Computed values

Within SCAN+rVV10, CaZn2PCl3 in Pm, #6 is found to have a theoretical band gap of 2.17 eV.
CsIF6 in R-3m, #166 was studied in HISS+SOC, where its theoretical band gap equals 5.29 eV.
K2SrMgBi2 in P-4m2, #115 was studied in DFT-PBEsol, where its C33 equals 31.05 GPa, its C44 equals 6.92 GPa, its Poisson's ratio (Voigt–Reuss–Hill average) equals 0.274, its speed of sound (longitudinal, polycrystalline) equals 2.680 km s⁻¹, its v_t (polycrystal) equals 1.495 km s⁻¹ and its Debye temperature derived from elastic moduli equals 147.0 K.
Within DFT-r2SCAN, PbB2S4 in I422 is found to have a volume per atom of 19.4 A^3/atom.